Relaxed structures from a DFT study of the reaction Si-O + H2 → Si-H + H-O of one molecule with one Si-O bond in amorphous ZrSiO4

They can include metastable forms, forms that only their symmetry keeps from distorting, and reference structures, such as a clean host or a free molecule. Many lattices were held, and may come from another functional. Learned potentials proposed many of the starting structures, and made any amorphous part.

A cell of the film after the reaction (2 H, 72 O, 18 Si and 18 Zr atoms), relaxed in r2SCAN+rVV10:
110
Lattice="10.8465 -0.001 -0.0939 0.0028 11.5066 -0.1715 -0.0939 -0.1767 11.2405" pbc="T T T"
Zr 10.628 0.562 -0.002
Si 5.486 2.173 0.138
O 9.042 3.361 0.143
O 6.143 6.355 0.336
Si 2.254 7.512 0.328
O 9.456 8.418 0.253
O 6.596 1.038 0.425
O 3.528 6.633 0.748
O 7.853 10.349 0.915
O 9.004 5.764 0.962
O 9.146 1.031 1.265
Si 5.028 6.988 1.284
H 7.656 7.958 1.39
O 5.069 8.612 1.424
Si 7.67 0.416 1.473
Zr 2.922 1.23 1.464
O 1.968 2.965 1.519
Si 8.882 4.196 1.535
O 4.871 2.7 1.558
O 1.347 7.979 1.581
Si 8.746 9.164 1.607
Zr 0.072 6.23 1.807
O 3.678 10.908 1.917
O 0.822 0.647 1.964
O 7.452 3.914 2.177
O 10.163 10.051 2.211
O 10.351 4.207 2.29
Si 4.346 9.573 2.545
O 5.098 6.247 2.756
O 7.206 0.556 3.008
Zr 5.538 4.057 3
O 10.217 7.546 2.965
Si 0.039 11.385 2.99
O 1.543 5.721 3.091
O 8.152 9.045 3.223
Zr 1.602 3.639 3.33
O 3.28 8.551 3.314
H 7.176 9.172 3.297
Zr 1.095 8.774 3.566
O 5.514 9.989 3.593
O 3.563 4.423 3.719
O 2.798 1.885 3.799
O 1.227 10.703 3.862
O 9.943 0.827 3.982
O 5.355 2.084 4.126
Zr 3.39 6.456 4.145
O 8.64 5.691 4.239
Zr 6.112 0.172 4.622
O 8.568 3.044 4.743
O 6.335 4.48 4.712
Zr 9.015 7.601 4.681
Si 3.933 2.02 4.954
Si 9.079 1.568 5.111
O 0.746 3.151 5.122
Si 7.897 4.513 5.068
O 1.738 7.481 5.056
O 10.553 8.972 5.143
O 7.427 8.363 5.528
O 7.869 0.632 5.726
O 4.261 0.637 5.794
O 3.927 3.227 6.041
O 4.044 6.545 5.96
O 5.906 10.436 6.306
O 9.928 1.683 6.542
O 9.906 6.87 6.49
O 7.968 4.898 6.635
Si 0.344 2.854 6.653
Zr 0.678 8.053 6.744
Si 6.896 9.22 6.745
O 10.56 4.167 7.226
Si 4.483 3.443 7.55
O 1.45 2.199 7.598
O 8.11 9.931 7.632
O 6.069 8.175 7.658
O 2.449 8.529 7.734
O 6.103 3.5 7.783
Zr 4.643 0.043 7.861
Zr 9.267 5.547 7.886
Zr 3.577 6.717 7.897
Zr 8.274 0.563 7.974
O 3.897 4.783 8.177
O 0.02 9.337 8.218
O 4.054 2.069 8.331
O 6.463 0.832 8.36
O 2.665 -0.112 8.493
O 1.473 6.148 8.474
O 8.411 2.779 8.924
O 9.138 7.227 9.145
O 4.934 10.06 9.053
Si 6.935 3.649 9.156
Si 5.636 8.611 9.191
Zr 1.765 9.865 9.28
Zr 2.252 1.869 9.403
O 7.601 5.117 9.418
O 4.613 7.393 9.468
Zr 9.251 9.251 9.5
O 9.032 -0.09 9.7
O 10.367 4.631 9.691
Si 1.151 5.125 9.698
O 2.032 3.83 9.925
O -0.063 1.998 9.985
Si 9.675 3.15 9.972
O 7.03 8.568 10.042
O 6.073 3.121 10.414
O 2.433 8.518 10.561
O 0.073 10.018 10.579
O 3.973 1.39 10.836
O 1.755 0.42 10.888
Zr 7.814 6.791 10.875
O 1.101 6.113 11.064

A cell of the film with the gas or its products, at a minimum along the reaction's path (2 H, 72 O, 18 Si and 18 Zr atoms), relaxed in r2SCAN+rVV10:
110
Lattice="11.0825 0.2648 -0.0684 0.2659 10.9718 -0.0419 -0.0773 -0.031 11.6373" pbc="T T T"
Zr 0.304 10.766 0.001
O 0.783 8.1 0.365
O 4.638 3.504 0.765
O 9.809 4.03 0.751
O 1.29 5.081 0.839
Si 6.372 6.313 0.975
O 6.345 7.994 1.161
O 2.251 10.022 1.165
O 9.892 10.69 1.294
O 4.318 0.478 1.433
O 0.658 1.551 1.358
O 7.786 5.686 1.352
Zr 3.223 4.69 1.543
O 2.955 7.348 1.488
Zr 5.787 1.981 1.644
O 7.475 3.06 1.619
Si 1.781 8.472 1.572
Si 8.536 4.271 1.716
O 5.18 5.862 2.019
Si 3.437 10.681 2.126
O 2.365 3.158 2.481
Si 8.954 11.048 2.531
O 7.053 0.244 2.551
Si 1.413 1.909 2.792
O 0.994 8.701 2.94
O 3.758 9.322 3.019
O 9.099 4.56 3.229
Zr 4.367 7.357 3.179
O 2.359 0.618 3.277
O 9.252 1.414 3.279
O 5.162 2.602 3.39
O 3.021 5.679 3.459
O 0.561 4.858 3.741
O 9.847 7.162 3.692
O 8.983 9.811 3.677
Si 10.099 5.581 3.973
O 0.438 2.111 4.062
O 6.074 8.153 4.245
Zr 10.8 8.807 4.336
O 5.159 10.864 4.286
Si 1.778 5.572 4.522
Zr 7.003 10.127 4.454
Si 10.196 1.627 4.566
O 1.061 6.982 5.02
Zr 4.916 1.792 5.146
O 3.658 7.644 5.087
O 10.876 11.106 5.095
Zr 3.553 9.799 5.163
O 6.885 1.001 5.48
O 9.992 5.381 5.586
O 9.44 2.399 5.741
O 5.199 5.42 5.672
O 1.682 9.303 5.737
O 3.119 2.808 5.921
O 2.35 5.22 6
Zr 5.636 7.239 6.159
O 3.6 0.51 6.448
O 8.12 7.048 6.432
O 10.124 8.883 6.415
O 7.417 9.433 6.439
O 7.663 4.488 6.472
Si 8.808 5.554 6.637
O 4.804 9.141 6.587
Zr 7.707 2.533 6.739
O 5.621 2.915 6.695
Zr 2.052 7.307 6.807
Zr 4.108 4.407 6.982
Si 8.644 8.53 6.982
Si 2.73 1.729 7.133
Zr 0.385 10.481 7.117
O 1.242 1.136 7.302
O 3.749 6.598 7.634
O 9.433 5.54 8.131
O 0.836 6.333 8.084
O 6.042 7.446 8.153
O 1.55 9.001 8.156
O 9.735 0.424 8.256
O 3.319 2.521 8.425
Zr 5.692 9.501 8.375
O 8.565 2.665 8.538
O 8.644 8.605 8.59
O 6.413 0.181 8.906
Si 10.729 6.011 8.903
O 4.776 4.633 8.954
O 3.882 9.992 8.955
Si 9.288 1.507 9.394
Si 2.505 9.336 9.461
Zr 4.664 6.605 9.665
H 8.048 4.285 10.013
O 0.335 4.731 10.036
O 10.396 7.235 9.983
O 2.832 7.822 10.081
Si 9.377 8.543 10.05
Zr 4.045 3.237 10.347
O 5.601 8.524 10.305
O 1.699 10.389 10.336
Si 6.652 0.674 10.427
O 10.582 1.829 10.399
H 7.718 4.825 10.408
O 10.191 9.861 10.362
O 8.204 1.092 10.539
O 5.614 1.836 10.86
O 3.281 5.407 10.958
O 2.281 2.878 11.092
O 5.906 5.977 11.095
Zr 1.449 6.415 11.052
O 8.181 8.254 11.097
Si 6.702 8.826 11.46
O 6.756 10.448 11.507
Zr 0.356 3.223 11.588

A cell of the film after the reaction (2 H, 72 O, 18 Si and 18 Zr atoms), relaxed in r2SCAN+rVV10:
110
Lattice="11.0825 0.2648 -0.0684 0.2659 10.9718 -0.0419 -0.0773 -0.031 11.6373" pbc="T T T"
Zr 0.303 10.702 0.001
O 0.73 8.202 0.379
O 9.783 4.065 0.692
O 4.662 3.482 0.774
O 1.289 5.065 0.887
Si 6.38 6.336 0.943
O 6.381 8.016 1.133
O 2.217 10.07 1.215
O 9.848 10.628 1.259
O 0.67 1.616 1.404
O 7.769 5.69 1.381
O 4.323 0.464 1.45
O 2.856 7.379 1.486
Zr 5.819 1.952 1.613
O 7.498 3.055 1.626
Zr 3.219 4.642 1.557
Si 1.715 8.534 1.615
Si 8.543 4.284 1.713
O 5.142 5.911 1.954
Si 3.427 10.7 2.156
Si 8.968 11.003 2.532
O 7.064 0.215 2.571
O 2.419 3.16 2.595
Si 1.414 1.934 2.836
O 0.923 8.761 2.979
O 3.709 9.317 3.03
O 9.127 4.566 3.219
Zr 4.324 7.363 3.166
O 2.372 0.638 3.326
O 9.313 1.359 3.259
O 5.19 2.574 3.363
O 3.011 5.697 3.456
O 8.991 9.799 3.709
O 0.554 4.865 3.79
O 9.833 7.163 3.806
Si 10.089 5.573 4.032
O 0.446 2.108 4.121
O 6.048 8.136 4.217
O 5.12 10.835 4.283
Zr 10.792 8.821 4.429
Zr 6.963 10.087 4.414
Si 1.781 5.589 4.54
Si 10.172 1.66 4.585
O 1.073 7.005 5.032
Zr 4.845 1.779 5.1
O 3.631 7.66 5.09
Zr 3.48 9.813 5.185
O 10.789 11.191 5.268
O 6.836 0.945 5.466
O 9.337 2.518 5.643
O 9.958 5.317 5.637
O 5.202 5.436 5.684
O 1.601 9.349 5.771
O 3.083 2.809 5.949
O 2.367 5.236 6.006
Zr 5.6 7.271 6.155
O 7.333 9.358 6.427
O 3.57 0.511 6.454
O 8.122 6.999 6.466
O 10.052 8.959 6.489
O 5.601 2.909 6.6
O 7.649 4.43 6.625
O 4.734 9.141 6.61
Zr 7.644 2.432 6.677
Si 8.796 5.504 6.712
Zr 2.048 7.354 6.826
Zr 4.104 4.42 6.977
Si 8.584 8.496 6.997
Si 2.721 1.726 7.166
Zr 0.244 10.586 7.281
O 1.239 1.125 7.384
O 3.724 6.583 7.663
O 0.713 6.393 7.93
O 6.016 7.447 8.149
O 9.591 1.052 8.164
O 9.423 5.503 8.221
O 1.521 9.06 8.18
Zr 5.718 9.51 8.381
O 3.332 2.513 8.45
O 8.563 8.58 8.604
O 7.779 2.707 8.731
O 6.516 0.14 8.938
Si 10.756 6.062 8.905
O 4.796 4.632 8.96
O 3.908 9.981 8.964
H 7.552 3.593 9.055
Si 9.298 1.95 9.543
Si 2.519 9.347 9.467
H 9.731 3.397 9.59
Zr 4.673 6.616 9.672
O 0.474 4.847 10.026
O 10.423 7.285 9.975
Si 9.4 8.592 10.013
O 2.829 7.817 10.069
O 10.234 9.935 10.133
O 5.666 8.553 10.306
Si 6.742 0.732 10.425
Zr 4.051 3.248 10.364
O 1.763 10.388 10.383
O 10.7 1.661 10.534
O 8.261 1.257 10.634
O 5.63 1.848 10.836
O 3.317 5.441 11.011
O 5.986 5.969 11.048
O 2.287 2.935 11.143
O 8.264 8.342 11.13
Zr 1.477 6.449 11.165
Zr 0.314 3.195 11.517
Si 6.762 8.882 11.462
O 6.825 10.509 11.521

A cell of the film with the gas or its products, at a minimum along the reaction's path (2 H, 72 O, 18 Si and 18 Zr atoms), relaxed in r2SCAN+rVV10:
110
Lattice="11.0825 0.2648 -0.0684 0.2659 10.9718 -0.0419 -0.0773 -0.031 11.6373" pbc="T T T"
Zr 0.302 10.788 -0.017
O 0.75 8.201 0.363
O 9.792 4.074 0.712
O 4.702 3.504 0.759
O 1.263 5.12 0.871
Si 6.367 6.293 0.918
O 6.342 7.973 1.115
O 2.247 10.094 1.148
O 9.893 10.722 1.277
O 4.328 0.509 1.425
O 0.653 1.603 1.36
O 7.765 5.679 1.363
O 2.913 7.418 1.448
Zr 3.225 4.645 1.493
O 7.508 3.048 1.628
Si 1.758 8.555 1.567
Zr 5.81 1.99 1.664
Si 8.54 4.282 1.717
O 5.144 5.874 1.942
Si 3.442 10.721 2.117
O 7.061 0.253 2.546
O 2.388 3.165 2.525
Si 8.964 11.062 2.525
Si 1.409 1.929 2.801
O 0.983 8.785 2.939
O 3.757 9.347 2.986
Zr 4.357 7.374 3.112
O 9.111 4.566 3.226
O 2.36 0.637 3.281
O 9.256 1.421 3.288
O 5.179 2.603 3.415
O 3.013 5.707 3.384
O 0.557 4.857 3.738
O 9.849 7.169 3.693
O 8.991 9.819 3.663
Si 10.101 5.589 3.982
O 0.438 2.119 4.076
O 6.082 8.17 4.204
Zr 10.8 8.817 4.335
O 5.164 10.87 4.275
Zr 7.003 10.131 4.432
Si 1.792 5.589 4.469
Si 10.195 1.636 4.578
O 1.078 6.997 4.973
O 3.671 7.647 5.031
Zr 3.545 9.801 5.138
O 10.873 11.118 5.11
Zr 4.934 1.789 5.172
O 6.886 0.999 5.497
O 9.991 5.394 5.598
O 9.436 2.412 5.749
O 5.22 5.425 5.658
O 1.679 9.303 5.722
O 2.39 5.232 5.933
O 3.127 2.794 6.036
Zr 5.652 7.258 6.117
O 3.65 0.487 6.45
O 8.117 7.048 6.424
O 10.099 8.903 6.402
O 7.38 9.414 6.427
O 7.675 4.491 6.492
O 4.765 9.113 6.575
O 5.636 2.927 6.716
Si 8.814 5.562 6.663
Zr 7.718 2.539 6.77
Zr 2.067 7.311 6.768
Zr 4.126 4.434 6.959
Si 8.626 8.532 6.971
H 0.613 3.836 7.147
Zr 0.361 10.467 7.129
Si 2.778 1.661 7.209
O 1.297 1.044 7.345
O 3.741 6.58 7.629
H 0.434 3.315 7.652
O 0.793 6.344 7.962
O 6.031 7.448 8.12
O 1.542 8.99 8.14
O 9.714 0.501 8.23
O 9.416 5.58 8.171
Zr 5.686 9.499 8.35
O 3.352 2.351 8.557
O 8.547 2.742 8.582
O 8.642 8.618 8.577
O 6.434 0.163 8.902
Si 10.76 6.048 8.881
O 3.88 9.997 8.941
O 4.725 4.613 8.958
Si 9.286 1.565 9.398
Si 2.497 9.346 9.438
Zr 4.654 6.602 9.659
O 10.458 7.296 9.949
O 0.392 4.801 10.032
Si 9.396 8.569 10.028
O 2.825 7.839 10.069
Zr 4.077 3.196 10.349
O 5.615 8.518 10.277
O 10.177 9.911 10.326
O 1.689 10.408 10.305
Si 6.674 0.659 10.422
O 10.595 1.877 10.387
O 8.216 1.109 10.54
O 5.632 1.815 10.858
O 3.294 5.475 11
O 5.966 5.943 11.024
Zr 1.459 6.474 11.117
O 8.209 8.246 11.078
O 2.325 2.99 11.225
Si 6.723 8.811 11.43
O 6.782 10.43 11.497
Zr 0.352 3.275 11.585

A cell of the film with the gas or its products, at a minimum along the reaction's path (2 H, 72 O, 18 Si and 18 Zr atoms), relaxed in r2SCAN+rVV10:
110
Lattice="11.0825 0.2648 -0.0684 0.2659 10.9718 -0.0419 -0.0773 -0.031 11.6373" pbc="T T T"
Zr 11.339 11.071 -0.058
O 0.732 8.064 0.423
O 9.782 4.09 0.68
O 4.597 3.489 0.772
O 1.317 5.044 0.859
Si 6.367 6.338 0.994
O 6.328 8.02 1.189
O 2.205 10.031 1.194
O 9.89 10.692 1.328
O 4.297 0.483 1.444
O 0.635 1.607 1.366
O 7.77 5.711 1.408
O 2.928 7.379 1.522
Zr 5.821 1.956 1.608
O 7.5 3.065 1.565
Zr 3.251 4.713 1.591
Si 1.735 8.486 1.609
Si 8.539 4.291 1.697
O 5.154 5.899 2.024
Si 3.405 10.694 2.126
O 2.384 3.167 2.531
O 7.073 0.233 2.572
Si 8.972 11.053 2.579
Si 1.396 1.933 2.797
O 0.974 8.734 2.99
O 3.731 9.367 3.056
O 9.148 4.545 3.202
Zr 4.355 7.412 3.209
O 2.321 0.628 3.274
O 9.283 1.405 3.341
O 5.34 2.537 3.368
O 3.022 5.729 3.498
O 9.853 7.158 3.715
O 9.002 9.824 3.728
O 0.577 4.866 3.802
Si 10.098 5.574 3.999
O 0.449 2.133 4.093
O 6.064 8.19 4.239
Zr 10.782 8.805 4.385
O 5.145 10.869 4.371
Zr 6.996 10.143 4.47
Si 10.208 1.654 4.639
Si 1.782 5.625 4.56
H 2.615 3.189 5.043
O 1.05 7.011 5.055
O 3.643 7.726 5.118
Zr 4.981 1.808 5.15
Zr 3.423 9.929 5.185
O 10.904 11.166 5.228
O 3.541 3.276 5.302
O 6.952 0.964 5.524
O 9.95 5.384 5.61
O 5.302 5.544 5.731
O 9.454 2.459 5.791
O 1.608 9.295 5.834
O 2.342 5.259 6.046
O 3.231 0.85 6.212
Zr 5.585 7.391 6.173
O 10.018 8.875 6.44
H 1.452 2.716 6.513
O 7.654 4.433 6.504
O 8.055 7.01 6.472
O 7.296 9.357 6.459
O 4.672 9.334 6.635
Si 8.767 5.528 6.671
Zr 7.728 2.497 6.826
O 5.63 2.882 6.754
Zr 2.036 7.325 6.855
Zr 4.171 4.479 6.96
Si 8.55 8.49 7.016
Si 2.316 1.785 7.264
Zr 0.242 10.375 7.266
O 3.74 6.63 7.67
O 1.261 0.738 7.9
O 0.772 6.318 8.046
O 9.527 0.506 8.232
O 9.382 5.546 8.176
O 5.987 7.539 8.178
O 3.245 2.694 8.255
O 1.46 8.908 8.261
Zr 5.613 9.553 8.427
O 8.594 8.607 8.619
O 8.518 2.796 8.653
O 6.411 0.199 8.909
Si 10.694 6.034 8.915
O 4.802 4.661 8.97
O 3.808 10.024 9.021
Si 9.217 1.576 9.434
Si 2.453 9.318 9.513
Zr 4.667 6.614 9.699
O 10.375 7.266 9.992
O 0.329 4.778 10.057
O 2.823 7.808 10.134
Si 9.348 8.567 10.068
Zr 4.012 3.275 10.333
O 10.167 9.895 10.337
Si 6.618 0.702 10.43
O 10.547 1.837 10.405
O 5.565 8.554 10.353
O 1.655 10.338 10.425
O 8.161 1.127 10.593
O 5.562 1.859 10.818
O 2.236 2.829 10.974
O 3.288 5.401 10.99
O 5.943 5.989 11.105
Zr 1.438 6.419 11.091
O 8.164 8.31 11.135
Si 6.675 8.864 11.494
O 6.709 10.492 11.528
Zr 0.347 3.243 11.568

A cell of the film after the reaction (2 H, 72 O, 18 Si and 18 Zr atoms), relaxed in r2SCAN+rVV10:
110
Lattice="11.0825 0.2648 -0.0684 0.2659 10.9718 -0.0419 -0.0773 -0.031 11.6373" pbc="T T T"
Zr 0.27 10.807 0.025
O 0.724 8.052 0.436
O 9.768 4.086 0.676
O 4.569 3.47 0.776
O 1.326 5.01 0.878
Si 6.358 6.34 0.995
O 6.32 8.02 1.192
O 2.181 10.029 1.213
O 9.906 10.719 1.345
O 4.273 0.479 1.445
O 0.689 1.659 1.386
O 7.76 5.712 1.407
O 2.915 7.366 1.529
Zr 5.812 1.937 1.61
O 7.48 3.065 1.558
Zr 3.263 4.722 1.594
Si 1.725 8.476 1.623
Si 8.524 4.288 1.694
O 5.144 5.897 2.026
Si 3.387 10.693 2.139
O 7.062 0.219 2.564
Si 8.963 11.057 2.585
O 2.443 3.186 2.663
Si 1.415 1.957 2.844
O 0.964 8.715 3.004
O 3.715 9.36 3.061
O 9.128 4.543 3.201
Zr 4.347 7.411 3.227
O 2.316 0.624 3.299
O 9.242 1.412 3.363
O 5.341 2.509 3.372
O 3.012 5.72 3.517
O 9.83 7.156 3.733
O 8.996 9.816 3.721
O 0.554 4.871 3.798
Si 10.075 5.57 4.005
O 0.418 2.129 4.099
O 6.06 8.174 4.24
H 3.165 3.455 4.405
Zr 10.769 8.802 4.398
O 5.152 10.849 4.369
Zr 6.997 10.119 4.473
Si 10.187 1.649 4.65
Si 1.757 5.615 4.571
O 1.033 7.004 5.069
O 3.635 7.727 5.125
Zr 5.015 1.784 5.171
Zr 3.418 9.94 5.193
O 10.883 11.154 5.226
O 3.603 3.276 5.258
O 6.968 0.943 5.535
O 9.931 5.364 5.613
O 5.308 5.543 5.72
O 9.445 2.446 5.816
O 1.603 9.298 5.834
O 2.342 5.257 6.047
O 3.245 0.856 6.208
Zr 5.579 7.385 6.184
H 1.443 2.729 6.431
O 10.012 8.87 6.45
O 7.646 4.419 6.542
O 8.053 6.999 6.491
O 7.289 9.34 6.465
O 4.67 9.332 6.64
Si 8.761 5.515 6.688
O 5.631 2.852 6.793
Zr 7.727 2.482 6.861
Zr 4.163 4.469 6.936
Zr 2.038 7.327 6.855
Si 8.547 8.482 7.029
Si 2.292 1.819 7.206
Zr 0.241 10.383 7.267
O 3.751 6.633 7.656
O 1.253 0.76 7.865
O 0.779 6.322 8.053
O 3.216 2.73 8.207
O 9.391 5.543 8.186
O 5.99 7.534 8.187
O 9.524 0.498 8.25
O 1.456 8.915 8.262
Zr 5.614 9.549 8.429
O 8.59 8.619 8.631
O 8.529 2.792 8.68
O 6.409 0.202 8.905
Si 10.699 6.047 8.923
O 4.785 4.662 8.966
O 3.808 10.007 9.023
Si 9.213 1.563 9.454
Si 2.45 9.31 9.515
Zr 4.664 6.609 9.694
O 10.372 7.277 9.996
O 0.331 4.795 10.074
O 2.81 7.795 10.132
Si 9.347 8.577 10.08
Zr 3.993 3.274 10.321
Si 6.603 0.705 10.427
O 10.542 1.822 10.429
O 5.561 8.549 10.355
O 10.171 9.901 10.361
O 1.662 10.334 10.432
O 8.147 1.121 10.606
O 5.544 1.862 10.806
O 2.217 2.821 10.939
O 3.287 5.397 11.006
O 5.935 5.987 11.107
Zr 1.44 6.41 11.115
O 8.159 8.326 11.146
Si 6.665 8.869 11.499
O 6.684 10.498 11.529
Zr 0.335 3.241 11.565

A cell of the film with the gas or its products, at a minimum along the reaction's path (2 H, 72 O, 18 Si and 18 Zr atoms), relaxed in r2SCAN+rVV10:
110
Lattice="11.0825 0.2648 -0.0684 0.2659 10.9718 -0.0419 -0.0773 -0.031 11.6373" pbc="T T T"
Zr 0.424 3.276 -0.016
Zr 0.313 10.765 0.021
O 0.803 8.218 0.341
O 4.66 3.498 0.797
O 9.785 4.045 0.764
O 1.284 5.097 0.888
Si 6.35 6.288 0.966
H 10.327 6.529 1.227
H 9.815 7.067 1.216
O 6.34 7.97 1.159
O 2.238 10.082 1.21
O 9.891 10.703 1.311
O 0.651 1.583 1.4
O 7.735 5.65 1.41
O 4.322 0.485 1.477
O 2.915 7.388 1.49
Zr 3.22 4.668 1.56
Si 1.763 8.531 1.595
Zr 5.792 1.98 1.684
O 7.495 3.03 1.669
Si 8.529 4.263 1.763
O 5.131 5.873 1.995
Si 3.432 10.71 2.176
O 2.366 3.168 2.55
O 7.054 0.236 2.579
Si 8.958 11.049 2.556
Si 1.398 1.926 2.84
O 0.939 8.712 2.946
O 3.726 9.33 3.047
Zr 4.349 7.367 3.181
O 2.355 0.641 3.331
O 9.249 1.412 3.316
O 9.098 4.568 3.27
O 5.169 2.599 3.432
O 3.005 5.699 3.457
O 8.987 9.812 3.7
O 0.539 4.875 3.777
O 9.801 7.165 3.847
O 0.421 2.121 4.11
Si 10.08 5.577 4.058
O 6.065 8.152 4.247
O 5.151 10.857 4.311
Zr 10.796 8.818 4.391
Si 1.774 5.582 4.534
Zr 7 10.125 4.471
Si 10.178 1.633 4.611
O 1.072 6.997 5.034
O 3.66 7.643 5.099
O 10.861 11.115 5.146
Zr 4.916 1.783 5.185
Zr 3.542 9.801 5.198
O 6.874 0.983 5.526
O 9.991 5.324 5.666
O 5.202 5.413 5.694
O 9.41 2.401 5.782
O 1.666 9.308 5.757
O 3.117 2.8 5.979
O 2.361 5.222 6.002
Zr 5.637 7.239 6.164
O 3.603 0.5 6.486
O 8.136 7.03 6.479
O 10.111 8.903 6.467
O 7.393 9.4 6.457
O 7.651 4.479 6.55
O 4.786 9.126 6.617
O 5.616 2.907 6.736
Si 8.808 5.533 6.718
Zr 7.695 2.523 6.811
Zr 2.055 7.308 6.826
Zr 4.106 4.41 7.001
Si 8.634 8.519 7.014
Si 2.734 1.713 7.184
Zr 0.364 10.488 7.166
O 1.243 1.126 7.343
O 3.741 6.58 7.661
O 0.795 6.332 8.034
O 9.413 5.54 8.224
O 6.036 7.433 8.159
O 1.56 9.009 8.177
O 9.708 0.486 8.271
Zr 5.708 9.494 8.39
O 3.316 2.481 8.491
O 8.532 2.719 8.619
O 8.618 8.617 8.624
O 6.425 0.18 8.929
Si 10.743 6.036 8.934
O 4.753 4.621 8.983
O 3.903 9.995 8.986
Si 9.273 1.547 9.441
Si 2.518 9.347 9.48
Zr 4.669 6.598 9.679
O 10.437 7.288 9.988
O 0.376 4.783 10.076
O 2.842 7.828 10.094
Si 9.388 8.571 10.067
O 5.626 8.507 10.312
O 1.713 10.409 10.349
O 10.582 1.854 10.431
Zr 4.051 3.226 10.382
O 10.182 9.907 10.355
Si 6.653 0.669 10.454
O 8.199 1.1 10.583
O 5.606 1.824 10.885
O 3.291 5.437 11.012
O 5.949 5.938 11.074
Zr 1.47 6.458 11.126
O 8.21 8.266 11.132
O 2.291 2.921 11.179
Si 6.715 8.816 11.475
O 6.751 10.437 11.528

A cell of the film with the gas or its products, at a minimum along the reaction's path (2 H, 72 O, 18 Si and 18 Zr atoms), relaxed in r2SCAN+rVV10:
110
Lattice="11.0825 0.2648 -0.0684 0.2659 10.9718 -0.0419 -0.0773 -0.031 11.6373" pbc="T T T"
Zr 11.23 11.118 -0.076
Zr 0.384 3.283 0.01
O 0.612 7.939 0.524
O 4.457 3.564 0.739
O 9.731 4.009 0.787
O 1.253 5.077 0.828
Si 6.285 6.357 0.841
O 7.717 5.713 1.108
O 6.228 8.032 1.057
O 2.157 9.921 1.154
O 9.721 10.8 1.228
O 4.174 0.505 1.302
O 0.596 1.518 1.329
O 7.32 3.084 1.469
Zr 5.638 2.001 1.552
Si 8.372 4.295 1.61
Zr 3.143 4.807 1.631
O 2.867 7.274 1.604
Si 1.682 8.397 1.633
O 5.154 5.885 1.945
Si 3.364 10.643 2.035
O 2.232 3.181 2.395
O 6.941 0.341 2.506
Si 8.831 11.152 2.485
Si 1.377 1.872 2.735
H 11.092 5.532 2.886
O 0.984 8.718 3.04
O 3.776 9.332 2.954
O 2.328 0.596 3.205
O 8.756 4.67 3.16
Zr 4.426 7.398 3.172
O 9.156 1.481 3.292
O 5.069 2.685 3.314
O 3.125 5.683 3.621
O 8.923 9.894 3.575
Si 9.888 5.711 3.691
O 9.571 7.317 3.668
O 0.413 1.988 4.015
O 6.196 8.154 4.034
O 5.118 10.971 4.124
Zr 10.664 8.819 4.298
Zr 6.962 10.136 4.389
Si 10.167 1.555 4.539
O 1.202 4.258 4.71
Si 2.026 5.613 4.853
Zr 4.955 1.812 5.051
H 1.671 3.483 5.062
O 1.081 6.935 5.052
O 3.814 7.786 5.088
Zr 3.623 9.84 5.089
O 10.823 11.011 5.053
O 10.003 5.397 5.289
O 6.882 1.02 5.415
O 9.542 2.3 5.803
O 3.141 2.874 5.901
O 5.357 5.602 5.852
O 1.838 9.439 5.942
Zr 5.991 7.405 6.072
O 7.816 9.375 6.092
O 5.29 9.432 6.234
O 7.781 4.424 6.34
O 3.665 0.562 6.42
O 2.697 5.594 6.359
O 8.237 6.987 6.42
O 10.388 8.706 6.428
Si 8.938 5.483 6.455
O 5.696 2.919 6.632
Zr 7.756 2.496 6.7
Si 8.843 8.474 6.9
Zr 4.293 4.372 6.971
Zr 1.915 7.55 6.975
Si 2.795 1.762 7.122
Zr 0.375 10.611 7.117
O 1.281 1.23 7.274
O 9.674 5.442 7.891
O 3.623 7.667 7.924
O 6.095 7.642 8.038
O 9.693 0.522 8.244
O 1.214 9.118 8.345
Zr 5.291 9.548 8.267
O 3.435 2.559 8.378
O 0.995 6.398 8.498
O 8.751 8.662 8.472
O 8.441 2.736 8.559
O 6.44 11.068 8.829
O 4.531 4.888 8.867
Si 10.702 5.981 8.946
O 3.56 10.201 8.88
Si 9.166 1.564 9.393
Si 2.288 9.472 9.55
Zr 4.407 6.79 9.715
O 10.164 7.145 10.006
Si 9.28 8.548 9.997
O 0.16 4.668 10.109
Si 6.465 0.685 10.348
Zr 3.911 3.362 10.329
O 2.624 8.027 10.312
O 5.345 8.633 10.263
O 8.041 1.022 10.428
O 10.405 1.887 10.448
O 10.174 9.79 10.396
O 1.596 10.602 10.42
O 5.497 1.917 10.78
O 2.166 2.862 10.905
O 3.165 5.516 10.939
O 7.972 8.352 10.915
O 5.788 6.051 10.965
Zr 1.303 6.453 11.007
Si 6.518 8.903 11.363
O 6.56 10.517 11.486
